First-principles data

monoclinic Zn₂Si₂As₃P in C2, (100) surface plane, half a plane of As termination above ZnSi, from the bulk band edges; r2SCAN; CBM depth below vacuum 4.06 eV
orthorhombic perovskite HfCaO₃, (100) surface plane, 2 O termination above CaO, from the bulk band edges; r2SCAN; CBM depth below vacuum 1.74 eV